Computed values

- C13H13Cl3N2OPt (space group P-1): r²SCAN+rVV10 average QTAIM atomic volume of N 11.8 Å^3, average QTAIM atomic volume of H 6.0 Å^3, average QTAIM atomic volume of Pt 14.1 Å^3, average QTAIM atomic volume of C 10.0 Å^3, average QTAIM atomic volume of O 17.7 Å^3, average QTAIM atomic volume of Cl 31.0 Å^3
- CP3Sc8Te4 (space group R-3m, no. 166): DFT-r2SCAN average QTAIM atomic volume of Sc 11.2 Å^3, average QTAIM atomic volume of C 21.4 Å^3, average QTAIM atomic volume of P 28.3 Å^3, average QTAIM atomic volume of Te 35.2 Å^3
- Au6GaHf2 (space group C2/m, no. 12): DFT-r2SCAN average QTAIM atomic volume of Hf 12.9 Å^3, average QTAIM atomic volume of Au 20.5 Å^3, average QTAIM atomic volume of Ga 13.6 Å^3
- VMoPt2 (space group P4/mmm): DFT-r2SCAN average QTAIM atomic volume of V 9.6 Å^3, average QTAIM atomic volume of Mo 13.8 Å^3, average QTAIM atomic volume of Pt 17.7 Å^3
- HfPd2Zn2 (space group C2/c, no. 15): DFT-r2SCAN average QTAIM atomic volume of Hf 13.3 Å^3, average QTAIM atomic volume of Pd 18.4 Å^3, average QTAIM atomic volume of Zn 13.7 Å^3
- O6PdRb2Tl2 (space group C2/m, no. 12): DFT-r2SCAN average QTAIM atomic volume of Rb 24.2 Å^3, average QTAIM atomic volume of Tl 16.8 Å^3, average QTAIM atomic volume of Pd 11.2 Å^3, average QTAIM atomic volume of O 14.4 Å^3
- NbRu2Ta3 (space group Cmmm, no. 65): DFT-r2SCAN average QTAIM atomic volume of Ta 14.8 Å^3, average QTAIM atomic volume of Nb 15.5 Å^3, average QTAIM atomic volume of Ru 19.0 Å^3
- C2Sb3Sc6 (space group I4/mmm, no. 139): DFT-r2SCAN average QTAIM atomic volume of Sc 11.6 Å^3, average QTAIM atomic volume of C 18.6 Å^3, average QTAIM atomic volume of Sb 41.2 Å^3
- BaCaCuS3 (space group C2/m): DFT-r2SCAN average QTAIM atomic volume of Ba 26.6 Å^3, average QTAIM atomic volume of Ca 12.9 Å^3, average QTAIM atomic volume of Cu 13.3 Å^3, average QTAIM atomic volume of S 30.7 Å^3
- K2N2Rh (space group P-3m1, no. 164): DFT-r2SCAN average QTAIM atomic volume of K 23.1 Å^3, average QTAIM atomic volume of Rh 36.4 Å^3, average QTAIM atomic volume of N 15.3 Å^3
- Ag2Ba3Pd (space group Pnma, no. 62): DFT-r2SCAN average QTAIM atomic volume of Ba 33.7 Å^3, average QTAIM atomic volume of Pd 30.3 Å^3, average QTAIM atomic volume of Ag 40.3 Å^3
- F8OW2 (space group P1, no. 1): r²SCAN+U+rVV10 average QTAIM atomic volume of W 9.7 Å^3, average QTAIM atomic volume of O 13.8 Å^3, average QTAIM atomic volume of F 14.0 Å^3
- KCN4HO5 (space group Cc, no. 9): DFT-r2SCAN average QTAIM atomic volume of K 19.7 Å^3, average QTAIM atomic volume of C 4.4 Å^3, average QTAIM atomic volume of N 9.8 Å^3, average QTAIM atomic volume of H 2.3 Å^3, average QTAIM atomic volume of O 15.9 Å^3
- In6SrZn (space group P4/mmm, no. 123): DFT-r2SCAN average QTAIM atomic volume of Sr 23.0 Å^3, average QTAIM atomic volume of Zn 19.5 Å^3, average QTAIM atomic volume of In 29.0 Å^3
- F6K2Te (space group P31c, no. 159): DFT-r2SCAN average QTAIM atomic volume of K 19.1 Å^3, average QTAIM atomic volume of Te 15.9 Å^3, average QTAIM atomic volume of F 15.5 Å^3
- Ga2Si2Ti5 (space group Cmce, no. 64): DFT-r2SCAN average QTAIM atomic volume of Ti 11.3 Å^3, average QTAIM atomic volume of Ga 23.0 Å^3, average QTAIM atomic volume of Si 20.5 Å^3
- O4PaW (space group I-4m2, no. 119): r²SCAN+U average QTAIM atomic volume of Pa 16.1 Å^3, average QTAIM atomic volume of W 14.0 Å^3, average QTAIM atomic volume of O 15.5 Å^3
- Mn2TaV (space group Pmma, no. 51): DFT-r2SCAN average QTAIM atomic volume of Ta 14.8 Å^3, average QTAIM atomic volume of V 11.0 Å^3, average QTAIM atomic volume of Mn 14.1 Å^3
- VAgAu2 (space group P4/mmm): DFT-r2SCAN average QTAIM atomic volume of V 10.8 Å^3, average QTAIM atomic volume of Ag 16.3 Å^3, average QTAIM atomic volume of Au 19.9 Å^3
- C13H13N3O3 (space group P-1): r²SCAN+rVV10 average QTAIM atomic volume of C 9.5 Å^3, average QTAIM atomic volume of H 6.3 Å^3, average QTAIM atomic volume of O 15.7 Å^3, average QTAIM atomic volume of N 11.1 Å^3
- Nb2Ta4W3 (space group P-3m1, no. 164): DFT-r2SCAN average QTAIM atomic volume of Ta 16.1 Å^3, average QTAIM atomic volume of Nb 15.5 Å^3, average QTAIM atomic volume of W 19.6 Å^3
- Al2Ga7Zn2 (space group C2/m, no. 12): DFT-r2SCAN average QTAIM atomic volume of Zn 15.9 Å^3, average QTAIM atomic volume of Ga 19.6 Å^3, average QTAIM atomic volume of Al 13.2 Å^3
- FeMn2O24P6V3 (space group P1, no. 1): r²SCAN+U average QTAIM atomic volume of Mn 11.5 Å^3, average QTAIM atomic volume of Fe 7.5 Å^3, average QTAIM atomic volume of V 7.1 Å^3, average QTAIM atomic volume of P 2.8 Å^3, average QTAIM atomic volume of O 15.2 Å^3
- CaNiPtO4 (space group Imma): r²SCAN+U average QTAIM atomic volume of Ca 13.5 Å^3, average QTAIM atomic volume of Ni 9.5 Å^3, average QTAIM atomic volume of Pt 13.2 Å^3, average QTAIM atomic volume of O 12.7 Å^3